DFT results

Task: estimate the RPBE ΔSCF on r2SCAN+rVV10 geometries result for a surface Mo atom (bonded to 2 O and 10 Mo, and to Cl of the adsorbate; 1.1 Å below the adsorbate-free surface's top heavy atom; one of 2 alike) beside intact adsorbed WCl5 on Mo(110) surface with a 1/2 ML (2×1) oxygen overlayer in threefold sites (adsorbed at a surface density of 0.89 × 10¹⁴ per cm²) (remark: its lab check passed, but had no case like this; partly dissociated, with a bond stretched by over 18%; at best metastable, as a reacted form is lower).
Answer: core-level Mo 3d5/2 binding energy (from the Fermi level, calibrated to one measured line) 228.22 eV and core-level Mo 3d5/2 binding-energy shift (relative to the substrate's own line) 0.33 eV

Task: estimate the r2SCAN ΔSCF result for a Mo atom (bonded to 1 H at 1.81 Å and 10 Mo at 2.61 to 3.28 Å; bonded to the added H; in the electrode's outer plane) at interstitial H (1.6 Å into the monoclinic HfO2(010) from the electrode's outer plane) in a stack of Mo(110)/m-HfO₂(010)/Mo(110) stack with 5.6 extra O atoms per nm² (remark: atoms' shifts narrowly missed their lab check; one small model of the interface).
Answer: core-level Mo 3d5/2 binding energy (from the Fermi level, calibrated to one measured line) 227.84 eV and core-level Mo 3d binding-energy shift (relative to the mean line inside the electrode without the defect) -0.29 eV